First-principles data

r²SCAN+U predicts that double perovskite MoNiBa2O6 (Fm-3m) has a density of 6.64 g/cm³ and an energy above competing phases of -23 meV/atom.

r²SCAN+rVV10 gives GaTlCl4 (I-42m) a density of 3.77 g/cm³, an energy above competing phases of 8 meV/atom and a cohesive energy of 3.17 eV/atom.